DFT results

Formula & Symmetry & System & Functional & Remark & Log10 of the vacancies per host atom needed to trap half of the F (100 °C) & Log10 of the vacancies per host atom needed to trap half of the F (400 °C) & Log10 of the vacancies per host atom needed to trap half of the F (800 °C) \\
\hline
NiSi2 & Fm-3m & F trapped at a vacancy of Ni & r2SCAN meta-GGA & not checked against measurements & -13.8 & -8.3 & -5.7 \\